At the DFT-PBEsol level, Fe10Si in C2/m (spin-restricted) (remark: doubtful: the cells may differ in a second way, such as a distortion that only some of them made, so their differences needn't come from the stated change) shows a density of 8.653 g cm⁻³ and an average nearest-neighbor distance ⟨dNN⟩ of 2.254 angstrom. According to DFT-PBEsol, CoPd3 in Cmmm has a density of 11.44 g cm⁻³, an average nearest-neighbor distance ⟨dNN⟩ of 2.683 angstrom, a cell length a of 5.365 angstrom, a length of lattice vector b of 7.576 angstrom, a cell length c of 2.701 angstrom and a ⟨d⟩ from the Pd site to its 12 NNs of 2.687 angstrom. According to DFT-PBEsol, TiNi2B4 in Immm has a density of 6.105 g cm⁻³, an average nearest-neighbor distance ⟨dNN⟩ of 1.915 angstrom, a cell length a of 2.981 angstrom, a length of lattice vector b of 3.075 angstrom, a cell length c of 12.37 angstrom and a ⟨d⟩ from the Ni site to its 7 NNs of 2.163 angstrom. According to DFT-HSE06, Cs2PbF2Br4 in I4/mmm has a density of 4.302 g cm⁻³, an average nearest-neighbor distance ⟨dNN⟩ of 2.742 angstrom, a cell length a of 7.678 angstrom, a cell length c of 10.88 angstrom and a mean first-shell distance ⟨R⟩ for the Br site of 2.676 angstrom. At the DFT-r2SCAN level, Co6Zn3Al2Ga in Cmmm shows a density of 8.216 g cm⁻³, an average nearest-neighbor distance ⟨dNN⟩ of 2.439 angstrom, a cell length a of 4.000 angstrom, a length of lattice vector b of 12.00 angstrom, a cell length c of 5.671 angstrom and a ⟨d⟩ from the Co site to its 8 NNs of 2.452 angstrom. According to DFT-HSE06, Fr3CuAg2As2 in C2/m has a density of 6.580 g cm⁻³, an average nearest-neighbor distance ⟨dNN⟩ of 2.966 angstrom, a cell length a of 11.35 angstrom, a length of lattice vector b of 6.663 angstrom, a cell length c of 8.277 angstrom and a lattice parameter β (conventional cell) of 117.7 degrees. According to DFT-r2SCAN, Al3O in P6322 has a density of 3.056 g cm⁻³, an average nearest-neighbor distance ⟨dNN⟩ of 2.103 angstrom, a cell length a of 5.154 angstrom, a cell length c of 4.579 angstrom and a ⟨d⟩ from the Al site to its 2 NNs of 2.103 angstrom. At the r2SCAN+D3(BJ) level, Hf3TeS5 in P31m shows a density of 6.268 g cm⁻³, an average nearest-neighbor distance ⟨dNN⟩ of 2.564 angstrom, a cell length a of 6.364 angstrom, a cell length c of 6.220 angstrom and a ⟨d⟩ from the Hf site to its 6 NNs of 2.592 angstrom. According to DFT-r2SCAN, PtCu6In in P-6m2 has a density of 10.94 g cm⁻³, an average nearest-neighbor distance ⟨dNN⟩ of 2.585 angstrom, a cell length a of 5.307 angstrom, a cell length c of 4.304 angstrom and a ⟨d⟩ from the Pt site to its 12 NNs of 2.656 angstrom. At the DFT-HSE06 level, Mg2AgGaTe3Se in P1 shows a density of 4.681 g cm⁻³ and an average nearest-neighbor distance ⟨dNN⟩ of 2.585 angstrom. At the r2SCAN+rVV10 level, Re4S2Te3Se3 in Pm shows a density of 9.207 g cm⁻³, an average nearest-neighbor distance ⟨dNN⟩ of 2.483 angstrom, a cell length a of 6.043 angstrom, a length of lattice vector b of 3.187 angstrom, a cell length c of 13.38 angstrom and a lattice parameter β (conventional cell) of 90.28 degrees. At the r2SCAN+D3(BJ) level, S in P41212 (at 4 GPa) shows a density of 2.715 g cm⁻³, an average nearest-neighbor distance ⟨dNN⟩ of 1.911 angstrom and a minimum pair distance r_min around S sites of 1.911 angstrom. When S (S8 molecular solid, Fddd) at ambient pressure is measured, the density is 2.07 g/cm³ (298 K).